## an O vacancy with added 2 F near the interface of amorphous HfO2 on amorphous SiO2, 2.7 Å into the amorphous HfO2 from interface 1
HISS results
remark: one site in one model; shallow levels aren't counted; includes a wider rearrangement of the stack
stable charge with the Fermi level at the VBM of amorphous HfO2: 2 e
stable charge with the Fermi level at the CBM of amorphous HfO2: 0.00 e